DFT results

## the reaction cyclo[C(C(CH)(CH3))CHCHC(CH2)CHCH]* + O* → cyclo[C(C(C)(CH3))CHCHC(CH2)CHCH]* + OH* on Ru(0001)
r2SCAN+rVV10//rev-vdW-DF2 results
remark: not checked against measurements
ΔE_rxn (species adsorbed separately): 0.43 eV

## the reaction Mo(CH2CHCHCH2)3* + O* → Mo(CH2CHCHCH2)2* + CH2CHCH(CH2)O* on Mo(110)
rev-vdW-DF2 results
remark: this method puts whole depositions too far uphill
ΔE_rxn (species adsorbed separately): 1.00 eV